With r²SCAN+U, we obtain for Ba₂NiUO₆ in Fm3̄m (temp. 300 K) a lattice thermal conductivity of 4.6 W/(m K), an isotopically pure lattice thermal conductivity of 4.6 W/(m K), a lattice thermal conductivity in 100 nm grains of 3.7 W/(m K), a lattice thermal diffusivity of 1.9 mm²/s, an isochoric heat capacity of 2.41 MJ/(m³ K) and a heat capacity weighted anharmonic linewidth percent of frequency of 2.5.